Calculated properties

rev-vdW-DF2 with HSE06 band edges run on MgO (space group Fm-3m), Cu_{Mg} center, Δμi = 0 for all elements, relative to the elemental phases (remark: not checked against measurements) finished: defect formation energy E^f for a mid-gap Fermi level = 5.08 eV, favored charge state for the Fermi level at the gap center = 0.00 e